PBEsol+DMFT predicts that RhRu2 (P-6m2, no. 187) has a largest screened d-shell local moment in the paramagnetic phase of 0.128 μ_B, a maximum equal-time d-shell moment of 1.613 μ_B and a mass enhancement factor of 1.198.

PBEsol+DMFT predicts that ZrRhAu2 (P4/mmm) has a largest screened d-shell local moment in the paramagnetic phase of 0.069 μ_B, a maximum equal-time d-shell moment of 1.197 μ_B and a mass enhancement factor of 1.032.

PBEsol+DMFT gives RuRb2ClBr5 (I4mm, no. 107) (in the Cs2RuClBr5 lattice) a largest screened d-shell local moment in the paramagnetic phase of 1.749 μ_B and a maximum equal-time d-shell moment of 2.141 μ_B.

PBEsol+DMFT predicts that OsRuAs4 (P2/m) has a largest screened d-shell local moment in the paramagnetic phase of 0.000 μ_B and a maximum equal-time d-shell moment of 1.418 μ_B.

PBEsol+DMFT gives PtCuPd4Fe2 (Cmmm, no. 65) a largest screened d-shell local moment in the paramagnetic phase of 2.982 μ_B and a maximum equal-time d-shell moment of 3.085 μ_B.

PBEsol+DMFT gives CoGdSi3 (Fmm2, no. 42) a largest screened d-shell local moment in the paramagnetic phase of 0.039 μ_B, a maximum equal-time d-shell moment of 1.311 μ_B and a mass enhancement factor of 1.075.

PBEsol+DMFT gives GaNi2Y (P6_3/mmc, no. 194) a largest screened d-shell local moment in the paramagnetic phase of 0.047 μ_B, a maximum equal-time d-shell moment of 0.990 μ_B and a mass enhancement factor of 1.171.

PBEsol+DMFT gives V2SSeTe2 (P3m1, no. 156) a largest screened d-shell local moment in the paramagnetic phase of 1.167 μ_B, a maximum equal-time d-shell moment of 2.128 μ_B and a mass enhancement factor of 2.109.

PBEsol+DMFT predicts that TiMn2CdO6 (R3, no. 146) (in the CdMn2SnO6 lattice) has a largest screened d-shell local moment in the paramagnetic phase of 4.816 μ_B and a maximum equal-time d-shell moment of 4.834 μ_B.

PBEsol+DMFT predicts that Co4RhV (F-43m, no. 216) has a largest screened d-shell local moment in the paramagnetic phase of 0.666 μ_B, a maximum equal-time d-shell moment of 2.002 μ_B and a mass enhancement factor of 1.922.

PBEsol+DMFT predicts that IrTiGe (P-6m2, no. 187) (-0.75% uniaxial deformation along [0001]) has a largest screened d-shell local moment in the paramagnetic phase of 0.197 μ_B, a maximum equal-time d-shell moment of 1.615 μ_B and a mass enhancement factor of 1.161.

PBEsol+DMFT predicts that Fe2Ni3Ag (P4/mmm) has a largest screened d-shell local moment in the paramagnetic phase of 2.238 μ_B and a maximum equal-time d-shell moment of 2.583 μ_B.

PBEsol+DMFT predicts that ZnNiRuY2 (Imm2, no. 44) has a largest screened d-shell local moment in the paramagnetic phase of 0.061 μ_B, a maximum equal-time d-shell moment of 1.446 μ_B and a mass enhancement factor of 1.127.

PBEsol+DMFT gives GaCo3Mg2 (R-3m, no. 166) (-2% (0001) biaxial strain) a largest screened d-shell local moment in the paramagnetic phase of 0.676 μ_B, a maximum equal-time d-shell moment of 1.489 μ_B and a mass enhancement factor of 2.374.

PBEsol+DMFT gives TiSi2C3 (P3m1, no. 156) (in the TaSi2C3 lattice) a largest screened d-shell local moment in the paramagnetic phase of 0.000 μ_B and a maximum equal-time d-shell moment of 1.460 μ_B.

PBEsol+DMFT gives Ta3Rh (Pm-3n) a largest screened d-shell local moment in the paramagnetic phase of 0.033 μ_B, a maximum equal-time d-shell moment of 1.295 μ_B and a mass enhancement factor of 1.024.

PBEsol+DMFT predicts that RuSr2H6 (Fm-3m, no. 225) has a largest screened d-shell local moment in the paramagnetic phase of 0.044 μ_B and a maximum equal-time d-shell moment of 1.187 μ_B.

PBEsol+DMFT predicts that CdZn2Fe9 (Cmmm, no. 65) has a largest screened d-shell local moment in the paramagnetic phase of 1.281 μ_B, a maximum equal-time d-shell moment of 2.127 μ_B and a mass enhancement factor of 2.801.

PBEsol+DMFT gives InGa3VSb5 (R3m) a largest screened d-shell local moment in the paramagnetic phase of 2.672 μ_B and a maximum equal-time d-shell moment of 2.963 μ_B.

PBEsol+DMFT predicts that PdNiPt8 (P4/m, no. 83) (+1.6% (001) biaxial strain) has a largest screened d-shell local moment in the paramagnetic phase of 0.535 μ_B, a maximum equal-time d-shell moment of 1.054 μ_B and a mass enhancement factor of 1.215.

PBEsol+DMFT gives Cu2Sb-type AlMnGe (P4/nmm, no. 129) (+2% axial strain along [001] at fixed cross-section) a largest screened d-shell local moment in the paramagnetic phase of 2.255 μ_B and a maximum equal-time d-shell moment of 2.778 μ_B.

PBEsol+DMFT predicts that W3NiB4 (Cm, no. 8) ([100]–[010] shear strain: +5.4%) has a largest screened d-shell local moment in the paramagnetic phase of 0.058 μ_B, a maximum equal-time d-shell moment of 1.048 μ_B and a mass enhancement factor of 1.081.

PBEsol+DMFT gives VC (Cmcm, no. 63) a largest screened d-shell local moment in the paramagnetic phase of 0.075 μ_B, a maximum equal-time d-shell moment of 1.743 μ_B and a mass enhancement factor of 1.163.

PBEsol+DMFT predicts that 1T-NbTe2 has a largest screened d-shell local moment in the paramagnetic phase of 0.189 μ_B, a maximum equal-time d-shell moment of 1.774 μ_B and a mass enhancement factor of 1.144.

PBEsol+DMFT predicts that Cu2Ni (Cmcm, no. 63) has a largest screened d-shell local moment in the paramagnetic phase of 0.170 μ_B, a maximum equal-time d-shell moment of 0.974 μ_B and a mass enhancement factor of 1.556.

PBEsol+DMFT gives MoP (P-6m2) a largest screened d-shell local moment in the paramagnetic phase of 0.094 μ_B, a maximum equal-time d-shell moment of 1.716 μ_B and a mass enhancement factor of 1.090.

PBEsol+DMFT gives SrTiO3 (P21/m) a largest screened d-shell local moment in the paramagnetic phase of 0.028 μ_B and a maximum equal-time d-shell moment of 1.197 μ_B.

PBEsol+DMFT gives Ga2AuPdCa (I-4m2, no. 119) a largest screened d-shell local moment in the paramagnetic phase of 0.000 μ_B, a maximum equal-time d-shell moment of 0.659 μ_B and a mass enhancement factor of 1.004.

PBEsol+DMFT gives TiTaGe2 (P2/m, no. 10) a largest screened d-shell local moment in the paramagnetic phase of 0.115 μ_B, a maximum equal-time d-shell moment of 1.601 μ_B and a mass enhancement factor of 1.085.

PBEsol+DMFT predicts that MgTi2O4 (Fd-3m) (+3% biaxial strain in the (110) plane, other dimensions held) has a largest screened d-shell local moment in the paramagnetic phase of 0.626 μ_B, a maximum equal-time d-shell moment of 1.381 μ_B and a mass enhancement factor of 2.019.

PBEsol+DMFT predicts that Hf2MoSiC4 (P3m1) (+2.25% uniaxial strain along [1-100]) has a largest screened d-shell local moment in the paramagnetic phase of 0.207 μ_B, a maximum equal-time d-shell moment of 1.735 μ_B and a mass enhancement factor of 1.151.

PBEsol+DMFT gives Ni2P (Fm-3m) a largest screened d-shell local moment in the paramagnetic phase of 0.082 μ_B, a maximum equal-time d-shell moment of 1.006 μ_B and a mass enhancement factor of 1.298.